First-principles data

We ran HSE06 on r2SCAN geometries on an O atom (bonded to 1 In, 2 Ga and 1 Zn; 2.82 Å from the defect) at interstitial H (charge +1; as a hydroxyl; nearest metals Ga at 2.5 Å, Ga at 2.6 Å, Zn at 2.6 Å, In at 2.7 Å and Ga at 2.9 Å) in low-density a-InGaZnO<sub>4</sub> model with ρ = 5.24 g·cm⁻³ (remark: such values missed their lab check; a learned potential made the glass) and found that its ¹⁷O NMR quadrupolar coupling parameter C_Q is -2.70 MHz.